r2SCAN+rVV10 predicts that the reaction C6H13S* + H2O → HexSH + OH* at a full inhibitor layer of hexanethiol (bound by HexSH → C6H13S* + ½ H2; 5.7 per nm²) on clean ruthenium (0001) surface (supercell area of 1.57 nm²) has a Bader charge of the reacting S atom at the transition state of -0.34 e, a Bader charge of the reacting O atom at the transition state of -1.14 e and a Bader charge of the reacting H atom at the transition state of 0.38 e.

r2SCAN+rVV10 predicts that the reaction OH* + EtSH → SEt* + H2O (surface group's replacement) on hydroxylated wurtzite ZnO(0001) with 5.6×10¹⁴ cm⁻² bridging OH groups (surface supercell of 1.08 nm²) (remark: the polar slab has an unscreened field; the saddle covers only a later part of the step) has a Bader charge of the reacting S atom at the transition state of -0.55 e.

r2SCAN+rVV10 predicts that the reaction [C4H9S]* + HfCp2Me2 → Me* + [C4H9S]Hf(C5H5)2Me (HfCp2Me2 = bis(cyclopentadienyl)dimethylhafnium) at a full inhibitor layer of butanethiol (bound by BuSH + OH* → C4H9S* + H2O; 3.3 per nm²) on amorphous HfO2 with 6.7 OH per nm² (1.19 nm² cell) (remark: an unconfirmed saddle; one patch of a glass that a learned potential made) has a Bader charge of the reacting S atom at the transition state of -0.64 e and a Bader charge of the reacting C atom at the transition state of -0.60 e.

r2SCAN+rVV10 gives the reaction BuSH → SBu* + H* (by S-H scission; BuSH = butanethiol) on clean (010) surface of orthorhombic NiSi (Pnma, b < a and b < c) (supercell area of 1.13 nm²) (remark: the slab has a lower form) a Bader charge of the reacting S atom at the transition state of -0.36 e and a Bader charge of the reacting H atom at the transition state of 0.09 e.